Computed values

At the RPBE//rev-vdW-DF2 level, the reaction TaH* + H* → Ta* + H2* on Si-terminated TaSi2(10-12) (remark: this method puts whole depositions too far uphill; the surface itself rearranges) shows an energy change of the surface reaction, each species adsorbed on its own of 0.56 eV.
At the rev-vdW-DF2//r2SCAN+rVV10 level, the reaction ethanedithiol → C2H5S2* + H* (by C-H scission; ethanedithiol = 1,2-ethanedithiol) on bare (0001) face of ruthenium (slab cell with a surface area of 1.01 nm²) (remark: not checked against measurements) shows an adsorbed-product state energy with respect to the isolated reactants (with annealing of the surface) of -3.10 eV.
According to HSE06-D3(BJ)//r2SCAN+rVV10, the reaction N-H* + GeH4 → N-GeH3* + H2 on amorphous Si3N4 film surface with NH2 and NH site densities of 4.3 and 4.3 nm⁻², respectively (slab cell with a surface area of 1.16 nm²) (remark: not checked against measurements; its edge-sharing tetrahedra may be unusually reactive; one patch of a glass that a learned potential made; the slab has a lower form) has a reaction energy from the separated reactants to the adsorbed products of -0.18 eV, an overall energy change of reaction from isolated reactants to isolated products of -0.04 eV and a by-product desorption energy of 0.13 eV.
At the rev-vdW-DF2 level, the reaction Al(N(CH3)2)2(acac)* → Al(N(CH3)2)2* + acac* on Al/Ni-terminated NiAl(110) (acac: acetylacetonate) (remark: this method puts whole depositions too far uphill) shows an energy change of the surface reaction, each species adsorbed on its own of 0.59 eV.
According to r2SCAN+rVV10, the reaction C6H13S* + H2O → HexSH + OH* at a full inhibitor layer of hexanethiol (bound by HexSH → C6H13S* + ½ H2; 6.1 per nm²) on bare (110) face of tungsten (slab cell with a surface area of 1.48 nm²) (remark: this method missed its lab check on layers' densities and losses; the reference surface relaxed to a lower form) has a reaction energy from the separated reactants to the adsorbed products of 0.44 eV, an overall energy change of reaction from isolated reactants to isolated products of 2.29 eV and a by-product desorption energy of 1.85 eV.
According to r2SCAN+rVV10, the reaction Ge (adatom) + Ga (top layer) → Ge (top layer) + Ga (adatom) (an adatom's exchange into the top layer) on clean GaN (11-20) (lateral cell area of 1.14 nm²) (remark: not checked against measurements) has a net energy change on reaction, ΔE of -0.51 eV.
According to rev-vdW-DF2, the surface reaction Al(CH2CHCH2)Cl_ads → Al(CH2CHCH2)_ads + Cl_ads on CoAl(110), Al/Co termination (remark: this method puts whole depositions too far uphill) has an energy change of the surface reaction, each species adsorbed on its own of 0.10 eV.
According to rev-vdW-DF2, the bond scission of adsorbed AlCl3 that gives AlCl2* and Cl* on molybdenum (321) (remark: this method puts whole depositions too far uphill) has an energy change of the surface reaction, each species adsorbed on its own of -0.72 eV.